compound & symmetry & system & theory & result \\
\hline
Ruddlesden-Popper strontium orthotitanate & - & - & r2SCAN+rVV10 & K$_{0}$ 144 GPa \\
Li2Ta4O11 & R-3c & (01-12) surface & r2SCAN+rVV10 & surface energy σ 1.26 J m-2 \\
NaV$_{3}$O$_{7}$ & Pmmn & - & r2SCAN+U & K$_{0}$ 46 GPa \\
HfZr5Si4 & P4/m & (121) surface & r2SCAN & electron work function 3.72 eV \\